Computed values

Formula & System & Functional & Remark & log10[k(400 °C)/s⁻¹] & log10[k(600 °C)/s⁻¹] & log10[k(800 °C)/s⁻¹] & log10[k(1000 °C)/s⁻¹] \\
\hline
Si(001)-(2×1), bare except at the reaction site & reaction Si2H5* → SiH2* + SiH3* (decomposition of an adsorbed fragment; the group's SiH3 moves to a surface Si atom that is three or more bonds from its site, and its Si atom bonds to a surface Si atom that is bonded to its site) at neighbouring atoms of two dimers in one row (Si-Si2H5 and Si-H), surface cell area 2.36 nm² & transition-state theory on rev-vdW-DF2//r²SCAN+rVV10 & r2SCAN+rVV10 missed its lab check on barriers; a bare dimer is flat rather than buckled in some state; a spin crossing wasn't calculated; an unconfirmed saddle & 6.1 & 7.6 & 8.6 & 9.3 \\